Computed values

When AlInSe2 in Cm is calculated with HSE06, the computed band gap is 0.15 eV.
We ran HSE06 on WSn₂ in No. 140 and found that its computed band gap is 0.00 eV.